We ran rev-vdW-DF2//r2SCAN+rVV10 on the reaction OH(surface) + 1/2 F2(g) → F(surface) + 1/2 O2(g) + 1/2 H2(g) on rearranged variant of OH/a-Al2O3 after 1.8 F-for-OH substitutions per nm² (1.11 nm² cell) (remark: not checked against measurements; one patch of a glass that a learned potential made) and found that its ΔE_r averaged over coverage from 0 to this value is -0.78 eV.
When the gas-phase oxidative addition Ir(C2H4)(acac) + H2O → IrH(C2H4)(acac)(OH) (acac: acetylacetonate) is calculated with transition-state theory with Eckart tunneling on PBE0-D3(BJ)//ωB97X-D3(BJ) (remark: the same calculation in ωB97M-V missed its lab check on rates; overstated, as the saddle lies below the reactants; may be far slower at low pressure), the decadic logarithm of the reaction rate constant in cm³ per molecule per second at 100 °C in the high-pressure limit is -9.3, the decadic logarithm of the reaction rate constant in cm³ per molecule per second at 200 °C in the high-pressure limit is -9.4, the decadic logarithm of the reaction rate constant in cm³ per molecule per second at 300 °C in the high-pressure limit is -9.8 and the decadic logarithm of the reaction rate constant in cm³ per molecule per second at 400 °C in the high-pressure limit is -10.2.
When splitting of chemisorbed SiCl3I into adsorbed SiCl3 and an iodine adatom on Si-terminated C54-type TiSi2(111) is calculated with harmonic transition-state theory on rev-vdW-DF2 (remark: this method missed its lab check on barriers), the log10 of the forward rate constant in s⁻¹ at 200 °C is 10.5, the log10 of the forward rate constant in s⁻¹ at 300 °C is 10.8, the log10 of the forward rate constant in s⁻¹ at 400 °C is 11.1, the log10 of the site-normalized backward rate constant in s⁻¹ at unit coverages, 300 °C is 0.6 and the log10 of the reactive sticking coefficient at 300 °C is -2.3.
When interstitial nickel (Ni_i) in monoclinic hafnium oxide (charge +2) is calculated with DFT-r2SCAN, the Ni self-force constant along the softest principal axis is 10.4 eV/Å², the Ni self-force constant in the principal direction of intermediate stiffness is 33.4 eV/Å² and the on-site force constant of Ni along the stiffest direction is 36.9 eV/Å².
When the gas-phase dissociative ionization e⁻ + SiMe3(vinyl) → SiMe2(vinyl) + CH3⁺ + 2 e⁻ is calculated with PBE0-D3(BJ)//ωB97X-D3(BJ) (remark: not checked against measurements), the thermochemical threshold E_th(0 K) is 13.68 eV.
When interstitial C paired with Ta substituting for Cu in copper (Cu) (Fm-3m) (108-site supercell, 4.10 Å apart, sharing 1 host neighbour, C beside 6 Cu) is calculated with DFT-r2SCAN, the change in relaxation volume upon pair formation is 0.2 Å3, the max. displacement of a matrix atom is 0.17 Å, the Ta Bader charge is 1.16 e, the minimum Ta-Cu distance is 2.57 Å, the Ta off-site displacement is 0.03 Å and the C Bader charge is -0.94 e.
We ran r2SCAN+rVV10 on the reaction Cl* + H* → HCl(g) (recombinative desorption) at two top atoms that surface each other across a trough (Ga-Cl and N-H) on otherwise bare GaN(10-10) (1.32 nm² cell) and found that its ΔE_ZPE of the reaction, with the products at infinite separation is -0.16 eV.
When the decomposition of adsorbed Ta(NH2)Br to adsorbed Ta(NH)Br and adsorbed H on the nitrogen-terminated (10-11) face of ε-TaN is calculated with harmonic transition-state theory on RPBE//rev-vdW-DF2, the log10 of the forward rate constant in s⁻¹ at 200 °C is 4.4, the log10 of the forward rate constant in s⁻¹ at 300 °C is 5.9, the log10 of the forward rate constant in s⁻¹ at 400 °C is 7.0 and the log10 of the site-normalized backward rate constant in s⁻¹ at unit coverages, 300 °C is -3.4.
When an In atom (bonded to 5 O at 2.06 to 2.45 Å) in low-density amorphous structure of InGaZnO4 at 5.24 grams per cubic centimetre (defect-free, quenched sample 1) is calculated with HSE06 on r2SCAN geometries (remark: such values missed their lab check, which had only other elements; a learned potential made the glass; the sign means little, as η is near 1), the ¹¹⁵In NQCC (C_Q) is -247 MHz.
We ran r2SCAN+rVV10//rev-vdW-DF2 on the dissociation of adsorbed CH3CH(CH3)CH3 into adsorbed CH3CH(CH2)CH3 and H on the Al/Co-terminated CoAl(110) surface (remark: not checked against measurements; the slab's lower magnetic state isn't used) and found that its energy of reaction with all species adsorbed separately is -0.36 eV.
We ran HISS on oxygen vacancy with 2 incorporated fluorine atoms near the interface of amorphous HfO2 on amorphous InGa3Zn2O8 (2.5 Å into the amorphous InGa3Zn2O8 from interface 1) (remark: one site in one model; includes a wider rearrangement of the stack; a lower structure may be missing; not checked against measurements) and found that its binding energy of 2 F relative to free atoms (positive = bound), with the Fermi level at the valence band maximum of amorphous InGa3Zn2O8 is 2.20 eV and its energy released on binding 2 free F atoms, for E_F at mid-gap of amorphous InGa3Zn2O8 is 6.01 eV.
When the gas-phase reaction SiH3Me → SiHMe + H2 is calculated with transition-state theory on r2SCAN-D4//PBE0-D3(BJ) (remark: not checked against measurements; the saddle lies below the separated products), the log10 of the first-order rate coefficient at the high-pressure limit, in s⁻¹, at 200 °C is -12.6, the log10 of the first-order rate coefficient at the high-pressure limit, in s⁻¹, at 300 °C is -7.9 and the log10 of the first-order rate coefficient at the high-pressure limit, in s⁻¹, at 400 °C is -4.6.
We ran DFT (LDA) on polar orthorhombic (Pca21) Hf0.5Zr0.5O2 with Ga on 6.25% of the cation sites and compensating vacancies on 1.56% of the O sites ((111) film at +2% biaxial strain, one quasi-random Hf15Zr15Ga2O63 cell, lowest unconstrained path found for polarization reversal in 32 formula units) (remark: not checked against measurements; its saddle is one of uniform reversal) and found that its energy barrier for polarization reversal is 27.8 meV per formula unit.
We ran optB88-vdW//rev-vdW-DF2 on the reaction Mo(N(CH3)2)2* → Mo(CH3NCH2)(N(CH3)2)* + H* on Si-terminated tetragonal MoSi2(112) (remark: the same calculation in rev-vdW-DF2 missed its lab check; the barrier may be too low, as DFT didn't follow the whole path) and found that its barrier height from the adsorbed reactant to the transition state is 0.72 eV.
When the reaction IrCl(CO)3(g) + 1/2 Zn(C2H5)2(g) → Ir(s) + 1/2 ZnCl2(g) + 1/2 C2H4(g) + 1/2 C2H6(g) + 3 CO(g) is calculated with ωB97M-V with measured sublimation enthalpies (remark: this method missed its lab check), the Δ_rH(298 K) is 0.23 eV.
When the Σ5 (430)/(100)[001] asymmetric tilt grain boundary in CsCl-type RhAl is calculated with LAK + Landauer transport (remark: the same calculation in r2SCAN missed its lab check on pure metals' clean boundaries), the specific resistance is 4.52 fΩ m², the average reflection probability R for electrons incident from the (430) grain is 63.9 %, the average reflection probability R for electrons incident from the (100) grain is 68.0 % and the specific Landauer conductance (per unit area) is 0.1459 ×10¹⁵ S/m².